dimer-reconstructed Si(100)-(2×1) surface with each dimer atom capped by one H, etch step (*Si)2(*SiH)SiF + F2(g) → (*Si)(*SiH)SiF2 + *SiF (F2 breaking the Si-Si back bond), A = 1.18 nm² per surface cell; r2SCAN+rVV10 (remark: not checked against measurements); reaction energy (from the separated reactants to the product): -7.27 eV
reaction cyclo[CH(Si)CHCHCHCH]* → (Cp)* + Si* on Si-terminated NbSi2(10-12); rev-vdW-DF2 (remark: not checked against measurements); reaction energy (each species adsorbed separately): 0.25 eV